First-principles data

r²SCAN+rVV10 gives an atomically thin sheet of SiC in P-6m2 (2 layers) an avg. NN distance rNN of 1.777 Å, an out-of-plane distance between the outermost atoms of 3.471 Å and an avg. interlayer spacing of 3.462 Å.

PBE gives the (11-20) surface plane of CdHg2STe2 in P3m1 (4.5 Å film) an avg. NN distance rNN of 2.646 Å, a film thickness (nucleus to nucleus) of 3.063 Å and a minimum interatomic distance of 2.481 Å.

PBEsol predicts that the (10-10) surface plane of Mg5Pb in P-62m (9.6 Å film) has an avg. NN distance rNN of 3.099 Å, a film thickness (nucleus to nucleus) of 7.986 Å and a minimum interatomic distance of 3.017 Å.

PBEsol predicts that the (100) surface plane of CsCNO in Pnma (3.9 Å film) has an avg. NN distance rNN of 1.642 Å, a film thickness (nucleus to nucleus) of 2.669 Å and a minimum interatomic distance of 1.198 Å.

PBEsol gives the (100) surface of NiPdSi2 in Pmn21 (8.5 Å film) an avg. NN distance rNN of 2.295 Å, a film thickness (nucleus to nucleus) of 6.694 Å and a minimum interatomic distance of 2.211 Å.

PBE predicts that the (110) surface of beta-brass (CuZn) in Pm-3m (6.3 Å film) has an avg. NN distance rNN of 2.551 Å, a film thickness (nucleus to nucleus) of 4.384 Å and a minimum interatomic distance of 2.530 Å.

PBEsol gives the (010) surface plane of PtSeTe in Cm (5.9 Å film) an avg. NN distance rNN of 2.509 Å, a film thickness (nucleus to nucleus) of 3.937 Å and a minimum interatomic distance of 2.407 Å.

PBE predicts that the (100) surface plane of SnCd2Te3 in I4/mmm (4.4 Å film) has an avg. NN distance rNN of 2.856 Å, a film thickness (nucleus to nucleus) of 3.188 Å and a minimum interatomic distance of 2.799 Å.

PBE gives a sheet of Hf3NbS8 an avg. NN distance rNN of 2.524 Å, an out-of-plane distance between the outermost atoms of 3.192 Å, an a of 6.983 Å, an average nearest-neighbor distance around Hf (CN = 6) of 2.574 Å and an average nearest-neighbor distance around Nb (CN = 6) of 2.496 Å.

PBE predicts that the (11-20) surface plane of Al5P2As3 in R3m (6.0 Å film) has an avg. NN distance rNN of 2.399 Å, a film thickness (nucleus to nucleus) of 4.535 Å and a minimum interatomic distance of 2.334 Å.

r2SCAN predicts that the (110) surface plane of zircon-type YAsO4 (7.5 Å film) has an avg. NN distance rNN of 1.796 Å, a film thickness (nucleus to nucleus) of 6.928 Å and a minimum interatomic distance of 1.693 Å.

PBE+D3(BJ) predicts that a sheet of WMoO4 in Cm (1 layer) has an avg. NN distance rNN of 2.031 Å, an out-of-plane distance between the outermost atoms of 2.464 Å, an a of 2.821 Å and a cell parameter along the b axis of 4.886 Å.